Computed values

Compound	Symmetry	Functional	Enthalpy of formation [eV atom⁻¹]
N₃NaSi₂	Cmc2₁, No. 36	r2SCAN+rVV10	-1.27
HfZr3Sb2	P-4m2	DFT-PBEsol	-0.66